DFT results

compound & case & functional & remark & result \\
\hline
one Ar atom on free-standing monolayer h-BN with a divacancy & in its physisorption well & r2SCAN+rVV10 & - & total magnetic moment 0.00 Bohr magnetons \\
vacant O site near the interface of the Hf₀.₅Zr₀.₅O₂/SiO₂ stack on the (001) face of Si & 0.4 Å into the amorphous SiO2 from interface 3, the second interface of SiO2 with Hf0.5Zr0.5O2, at a site bonded to 1 Hf + 1 Si + 1 Zr & HSE06 hybrid DFT & one site in one model & total spin magnetisation in charge state +1 1 Bohr magnetons; smallest Hf-Zr spacing across the vacancy for defect charge +1 3.40 angstrom; max. Hirshfeld spin per atom (Zr, q = +1) 0.42 Bohr magnetons \\
substitutional Co on the Mo site in freestanding 2H-MoS₂ monolayer & - & HSE06 hybrid DFT & such sites, shapes and spins missed their lab check & net magnetic moment from spin at q = 0 3 Bohr magnetons; nearest-neighbor Co–S distance in charge state 0 2.39 angstrom; q_Bader(Co), charge state 0 0.89 e; net magnetic moment from spin at q = -1 4 Bohr magnetons; nearest-neighbor Co–S distance in charge state -1 2.41 angstrom; q_Bader(Co), charge state -1 0.92 e \\
substitutional As on the Se site in freestanding 2H-WSe₂ monolayer & - & HSE06 hybrid DFT & such sites, shapes and spins missed their lab check & net magnetic moment from spin at q = +1 0.0 Bohr magnetons; nearest-neighbor As–W distance in charge state +1 2.56 angstrom; q_Bader(As), charge state +1 -0.37 e; net magnetic moment from spin at q = 0 1 Bohr magnetons; nearest-neighbor As–W distance in charge state 0 2.54 angstrom; q_Bader(As), charge state 0 -0.39 e \\
an O vacancy with added H near the interface of amorphous HfO2 on amorphous SiO2 & 1.2 Å into the amorphous HfO2 from interface 1 & HSE06 hybrid DFT & one site in one model; the passivant doesn't stay bonded at the defect & total spin magnetisation in charge state +2 1 Bohr magnetons; d(H–O), shortest bond of the H atom, q = +2 0.968 angstrom; intrinsic atomic orbital (IAO) partial charge of H in charge state +2 0.39 e; max. Hirshfeld spin per atom (Hf, q = +2) 0.37 Bohr magnetons \\
H_i near the SiO₂/Si(001) interface in model 2 & depth 0.1 Å in Si (interface 2), bonded to 2 Si in charge state +1 and to 1 Si in charge state -1 & HSE06 hybrid DFT & one site in one model & total spin magnetisation in charge state 0 1 Bohr magnetons; d(H–Si), shortest bond of the H atom, q = 0 1.497 angstrom; intrinsic atomic orbital (IAO) partial charge of H in charge state 0 -0.17 e; max. Hirshfeld spin per atom (Si, q = 0) 0.54 Bohr magnetons \\
a Si dangling bond (backed by two N and one O) with P in place of the Si near the interface of SiO2 on Si3N4 & 0.7 Å into the amorphous Si3N4 from interface 2 & HSE06 hybrid DFT & one site in one model & total spin magnetisation in charge state 0 0.00 Bohr magnetons; d(P–O), shortest bond of the P atom, q = 0 1.635 angstrom; intrinsic atomic orbital (IAO) partial charge of P in charge state 0 1.11 e \\
Si dangling bond (backed by two Ge and one O) with added F near the interface of HfO2/SiO2 on Si0.75Ge0.25(001) strained to Si & Si₀.₇₅Ge₀.₂₅ side of interface 4, the lower (001) face of Si₀.₇₅Ge₀.₂₅ against SiO₂, 0.4 Å in & HSE06 hybrid DFT & one site in one model & total spin magnetisation in charge state 0 0.00 Bohr magnetons; d(F–Si), shortest bond of the F atom, q = 0 1.595 angstrom; intrinsic atomic orbital (IAO) partial charge of F in charge state 0 -0.54 e \\
an O vacancy with 2 N in place of 2 O beside it near the interface of amorphous Al2O3 on amorphous InGaZnO4 & 5.1 Å into the amorphous Al2O3 from interface 1 & HSE06 hybrid DFT & one site in one model; the defect moves or rebonds away from this site & total spin magnetisation in charge state 0 0.00 Bohr magnetons \\
interstitial C near the interface of SiO₂ on the polar faces of 4H-SiC & 0.6 Å into the amorphous SiO2 from interface 2, the C face, (000-1), of 4H-SiC against SiO2, bonded to 1 C + 2 O at charge +2, bonded to 1 C + 1 H + 1 O + 1 Si at charge -2 & HSE06 hybrid DFT & one site in one model & total spin magnetisation in charge state -1 1 Bohr magnetons; d(C–O), shortest bond of the C atom, q = -1 1.288 angstrom; intrinsic atomic orbital (IAO) partial charge of C in charge state -1 -0.20 e; max. Hirshfeld spin per atom (C, q = -1) 0.31 Bohr magnetons \\
O substitutional at the Se site of freestanding single-layer 1T-HfSe₂ & - & HSE06 hybrid DFT & such sites, shapes and spins missed their lab check & net magnetic moment from spin at q = 0 0.0 Bohr magnetons; nearest-neighbor O–Hf distance in charge state 0 2.11 angstrom; q_Bader(O), charge state 0 -1.36 e \\
vacant O site near the interface of the HfO₂/SiO₂ stack on the (001) face of Si & 2.1 Å into the amorphous SiO2 from interface 2, the first interface of SiO2 with HfO2, at a site bonded to 2 Si & HSE06 hybrid DFT & one site in one model & total spin magnetisation in charge state +2 0.00 Bohr magnetons; shortest distance between Si atoms on opposite sides of the vacancy, charge state +2 4.65 angstrom \\